CdPo (F4̄3m, #216), neutral cadmium-on-polonium antisite (CdPo), cell size N_atoms = 32
functional: MS1
remark: doubtful: the moment doesn't fit the electron count, so bands are partly filled on this k-mesh
total magnetic moment per cell: 0.593 μB
largest local magnetic moment (spin contribution): 0.034 μB

Sc₅InN₆ (Pmmm, #47), neutral vacancy on the scandium sublattice (VSc) (site 2 of 3), cell size N_atoms = 48
functional: GGA-PBEsol
remark: doubtful: the moment doesn't fit the electron count, so bands are partly filled on this k-mesh
total magnetic moment per cell: 0.616 μB
largest local magnetic moment (spin contribution): 0.088 μB

KAs₄O₆Br (P6/mmm, #191), neutral bromine self-interstitial (Brᵢ), cell size N_atoms = 36
functional: BLYP+D3
total magnetic moment per cell: 1 μB
largest local magnetic moment (spin contribution): 0.441 μB

NiAs-type BaO (P6₃/mmc, #194), rubidium on the barium site (RbBa), substituted fraction x = 1/18
functional: GGA-PBEsol
total magnetic moment per cell: 0.924 μB
largest local magnetic moment (spin contribution): 0.062 μB

GaAl₃AsSb₃ (P3m1, #156), neutral vacancy on the antimony sublattice (VSb) (site 3 of 3), cell size N_atoms = 32
functional: N12
remark: doubtful
total magnetic moment per cell: 0.334 μB
largest local magnetic moment (spin contribution): 0.020 μB

MgCdTe₂ (Pmm2, #25), bismuth on the tellurium site (BiTe) (site 6 of 6), dopant: Bi, 8.33%
functional: r²SCAN
remark: doubtful
total magnetic moment per cell: 0.334 μB
largest local magnetic moment (spin contribution): 0.100 μB

KH₈N₃ (C222₁, #20), neutral vacancy on the hydrogen sublattice (VH) (site 1 of 4), cell size N_atoms = 48
functional: MGGAC
total magnetic moment per cell: 0.999 μB
largest local magnetic moment (spin contribution): 0.625 μB

ilmenite-type MgGeO₃ (R3̄, #148), cobalt on the magnesium site (CoMg), dopant: Co, 25%
functional: PBEsol+U
total magnetic moment per cell: 3 μB
largest local magnetic moment (spin contribution): 2.721 μB

SrCaPI (R3m, #160), yttrium on the calcium site (YCa), substituted fraction x = 1/7
functional: HSE06
remark: doubtful
total magnetic moment per cell: 0.250 μB
largest local magnetic moment (spin contribution): 0.038 μB

C (R3̄m, #166), substitutional phosphorus (PC) (site 1 of 2), substituted fraction x = 1/64
functional: rMS-RPBEl
total magnetic moment per cell: 1 μB
largest local magnetic moment (spin contribution): 0.077 μB

Ca3Cu2Zn2P4 (P-3m1), Si substituting for P (3-fold site), 1 in 12
functional: HSE06
remark: doubtful
total magnetic moment per cell: 0.000 μB
largest local magnetic moment (spin contribution): 0.000 μB

Cs2MnSe2 (Ibam), P substituting for Se, 1 in 12
functional: GGA-PBEsol
remark: not the ground state
total magnetic moment per cell: 29 μB
largest local magnetic moment (spin contribution): 4.226 μB